First-principles data

We ran GGA-PBEsol on orthorhombic AcTaO₄ (space group Cmc2₁) and found that its mean surface energy of the equilibrium shape is 0.97 J/m² and its share of the equilibrium shape on its main form of face is 40 %.

We ran r2SCAN+rVV10 on RbAsS6 (space group Pmn21) and found that its mean surface energy of the equilibrium shape is 0.16 J/m² and its share of the equilibrium shape on its main form of face is 35 %.